orthorhombic CSi2 (Imm2); GGA-PBEsol; density of states within about 0.2 eV of the Fermi energy: 0.136 states/eV per atom
orthorhombic indium monoantimonide (Pmmn), uniaxial strain ε = -0.75% along [100]; PBE+D3(BJ); density of states within about 0.2 eV of the Fermi energy: 0.419 states/eV per atom; avg. Fermi velocity vF: 10.29 10⁵ m/s
B2 ZnAg, (001) in-plane biaxial strain of +2%, no out-of-plane cell relaxation; GGA-PBE; density of states within about 0.2 eV of the Fermi energy: 0.256 states/eV per atom; avg. Fermi velocity vF: 13.92 10⁵ m/s; strain-induced change in total energy: 6.169 meV per atom; mean biaxial stress (tension positive): 3.477 GPa
GaTa (Cmmm), -3% uniaxial strain along [010]; GGA-PBE; density of states within about 0.2 eV of the Fermi energy: 0.367 states/eV per atom; avg. Fermi velocity vF: 5.692 10⁵ m/s; tension-positive uniaxial stress: -3.736 GPa
TiSSe, sheet; GGA-PBE; density of states within about 0.2 eV of the Fermi energy: 0.259 states/eV per atom
CaCu5-type Cu5Sr; AM05; density of states within about 0.2 eV of the Fermi energy: 0.482 states/eV per atom
monoclinic Ag-Cu-Al compound AgCuAl2 (Cm); GGA-PBE; density of states within about 0.2 eV of the Fermi energy: 0.335 states/eV per atom; avg. Fermi velocity vF: 9.408 10⁵ m/s; intraband plasma frequency ωp (isotropic average): 8.228 eV; orientationally averaged ρλ figure of merit: 8.261 10⁻¹⁶ Ω m²
monoclinic copper tin hafnium oxide Cu2SnHfO4 (Cm), fixed Cu2SnGeO4 cell; DFT-LDA; density of states within about 0.2 eV of the Fermi energy: 0.265 states/eV per atom